Si(100)-(2×1):Cl with one Cl per dimer Si atom, recoil ejection of Cl from the surface, kick 25° from the outward normal at a random open azimuth to the Cl atom, which has 1 Cl-Si bond to the surface and is outermost, 1.18 nm² cell at 0 K by r²SCAN (remark: this method missed its lab check on differences between elements' cohesive energies) -> vertical dissociation energy for removing a neutral chlorine atom at fixed geometry 4.06 eV
dimerized Si0.5Ge0.5(100) (2×1) precovered with one H per dimer atom and loaded with an additional 1.6 HCl per nm², recoil ejection of SiH2 from the surface, kick along the outward normal to the group SiH2 as a whole, which has 1 Si-Si and 1 Si-Ge bonds to the surface and whose Si lies 1.87 Å below the highest atom, 1.22 nm² cell at 0 K by HSE06 on r2SCAN geometries (remark: not checked against measurements) -> neutral SiH2 removal energy at frozen geometry 4.88 eV
fluorinated α-Al2O3(0001), with 15.3 bridging F per nm², recoil ejection of AlF from the surface, kick along the outward normal to the group AlF as a whole with ligands that it shared with its neighbours, which has 3 Al-O, 2 Al-F and 1 F-Al bonds to the surface and whose Al lies 0.84 Å below the highest atom, 1.37 nm² cell at 0 K by PBEsol on r2SCAN geometries (remark: not checked against measurements) -> neutral AlF removal energy at frozen geometry 13.05 eV
α-cristobalite SiO2(101) with 4.9 OCH3 per nm², recoil ejection of H from the surface, 1.63 nm² slab at 0 K, outermost H launched along the outward normal, 1 bond to substrate C by r2SCAN+rVV10 on r2SCAN geometries (remark: not checked against measurements) -> vertical dissociation energy for removing a neutral hydrogen atom at fixed geometry 4.66 eV
structurally reorganized variant of NH2- and NH-bearing amorphous Si3N4, recoil ejection of H from the surface, 1.16 nm² slab at 0 K, outermost H launched along the outward normal, 1 bond to substrate N by HSE06 on r2SCAN geometries (remark: not checked against measurements; a learned potential made the glass) -> vertical dissociation energy for removing a neutral hydrogen atom at fixed geometry 5.23 eV
bare TiN(100), recoil ejection of Ti from the surface, kick along the outward normal to the Ti atom, which has 5 Ti-N bonds to the surface and lies 0.16 Å below the highest atom, 0.71 nm² cell at 0 K by PBEsol on r2SCAN geometries (remark: not checked against measurements; the free atom's calculated spin isn't the real one's) -> vertical dissociation energy for removing a neutral titanium atom at fixed geometry 10.83 eV
bare MgO(100), recoil ejection of Mg from the surface, kick along the outward normal to the Mg atom, which has 5 Mg-O bonds to the surface and lies 0.04 Å below the highest atom, 1.41 nm² cell at 0 K by HSE06 on r2SCAN geometries (remark: not checked against measurements) -> vertical dissociation energy for removing a neutral magnesium atom at fixed geometry 11.43 eV
initially bare monoclinic HfO2(-111), then modified (O replaced by 2 Cl: 0.8 per nm²), recoil ejection of Cl from the surface, outward normal impulse on the chlorine atom, bound to the surface via 2 hafnium neighbors and recessed 0.20 Å from the highest atom, 1.31 nm² simulation cell at 0 K by PBEsol on r2SCAN geometries (remark: not checked against measurements) -> vertical dissociation energy for removing a neutral chlorine atom at fixed geometry 5.81 eV
bare wurtzite ZnO(10-10), recoil ejection of O from the surface, kick along the outward normal to the O atom, which has 3 O-Zn bonds to the surface and is outermost, 1.34 nm² cell at 0 K by r2SCAN+rVV10 on r2SCAN geometries (remark: not checked against measurements) -> vertical dissociation energy for removing a neutral oxygen atom at fixed geometry 6.32 eV
initially clean Ru(0001) surface with Cl at a coverage of 7.9 × 10¹⁴ cm⁻², recoil ejection of Cl from the surface, topmost Cl, bonded to 3 Ru atoms of the slab, initial velocity along the outward normal, 0.76 nm² supercell, T = 0 K by r2SCAN+rVV10 on r2SCAN geometries (remark: the same calculation in r2SCAN missed its lab check on differences between elements' cohesive energies) -> vertical dissociation energy for removing a neutral chlorine atom at fixed geometry 3.45 eV
pristine GaAs(110), recoil ejection of As from the surface, topmost As, bonded to 3 Ga atoms of the slab, initial velocity along the outward normal, 1.35 nm² supercell, T = 0 K by PBEsol on r2SCAN geometries (remark: not checked against measurements) -> vertical dissociation energy for removing a neutral arsenic atom at fixed geometry 5.91 eV
initially clean Cu(110) surface with Cl at a coverage of 1.4 × 10¹⁴ cm⁻², recoil ejection of Cl from the surface, topmost Cl, bonded to 2 Cu atoms of the slab, initial velocity along the outward normal, 0.72 nm² supercell, T = 0 K by PBEsol on r2SCAN geometries (remark: the same calculation in r2SCAN missed its lab check on differences between elements' cohesive energies) -> vertical dissociation energy for removing a neutral chlorine atom at fixed geometry 3.91 eV
monolayer of MoS2, then modified (added O: 0.7 per nm²), recoil ejection of O from the surface, 1.40 nm² slab at 0 K, outermost O launched along the outward normal, 1 bond to substrate S by PBEsol on r2SCAN geometries (remark: not checked against measurements) -> vertical dissociation energy for removing a neutral oxygen atom at fixed geometry 4.05 eV
initially clean W(110) surface with O at a coverage of 7.1 × 10¹⁴ cm⁻², recoil ejection of O from the surface, topmost O, bonded to 3 W atoms of the slab, initial velocity along the outward normal, 0.85 nm² supercell, T = 0 K by r²SCAN (remark: this method missed its lab check on differences between elements' cohesive energies) -> vertical dissociation energy for removing a neutral oxygen atom at fixed geometry 7.36 eV
bare Ge(111), with adatoms and rest atoms (2×2), recoil ejection of Ge from the surface, kick along the outward normal to the Ge atom, which has 3 Ge-Ge bonds to the surface and lies 0.73 Å below the highest atom, 1.66 nm² cell at 0 K by r²SCAN (remark: this method missed its lab check on differences between elements' cohesive energies) -> vertical dissociation energy for removing a neutral germanium atom at fixed geometry 5.35 eV
pristine NiO(100), recoil ejection of O from the surface, topmost O, bonded to 5 Ni atoms of the slab, initial velocity along the outward normal, 1.38 nm² supercell, T = 0 K by RPBE on r2SCAN geometries (remark: not checked against measurements) -> vertical dissociation energy for removing a neutral oxygen atom at fixed geometry 5.29 eV